{"formula": "B2S2Te", "sg": "I41md", "xc": "GW (G0W0@PBE)", "theoretical minimum direct band gap [eV]": 2.818}
{"formula": "Li8ZrO6", "sg": "R-3, No. 148", "xc": "HSE06", "theoretical minimum direct band gap [eV]": 6.947}